DFT results

- RbIBr2 (P63/mmc): hybrid DFT (HSE06) heat of formation -1.09 eV/atom
- tetragonal Zn<sub>5</sub>Ga<sub>2</sub>S<sub>8</sub> (#119): DFT-PBEsol incompressibility 64 GPa
- tetragonal TaMo<sub>5</sub>Pt<sub>2</sub> (#115): hybrid DFT (HSE06) DOS near E<sub>F</sub> (about ±0.2 eV) 0.693 states/eV per atom
- SrCuAgSiSSe3 (P1): DFT (r2SCAN) effective mass of electrons 0.24 m_0
- cubic lithium indium aluminum chloride (LiIn₂AlCl₆) (Fm3̄m, no. 225): SevenNet-0 (machine-learned potential) (remark: without LO-TO splitting) highest phonon wavenumber at q = 0 (without LO–TO splitting) 316 cm⁻¹
- orthorhombic CdSn<sub>2</sub>O<sub>5</sub> (#63): DFT (r2SCAN) calculated direct band gap 1.306 eV
- tetragonal SrCa<sub>2</sub>Au (#99): DFT-PBEsol electron-phonon resistivity at 300 K 16.7 μΩ·cm
- Y2VAsO8 (I-4m2): DFT-PBEsol heat of formation -2.77 eV/atom